* C6CrCsMnN6 (F-43m, #216): DFT-r2SCAN n(C 2p) per atom summed over filled states 2.5, DOS-weighted average of E − E_VBM over occupied C 2p states -4.36 eV, n(N 2p) per atom summed over filled states 3.7, DOS-weighted average of E − E_VBM over occupied N 2p states -4.52 eV
* Pd4PtTi5 (P4/mmm, #123): DFT-r2SCAN modulus of the Ti atomic spin moment with SO coupling 0.63 μ_B
* Ba4O9Pt3 (P1, #1): DFT-r2SCAN bulk modulus B 101 GPa
* Hf8MnPd3 (P4/mmm, #123): DFT-r2SCAN mean atomic volume 19.4 Å³ per atom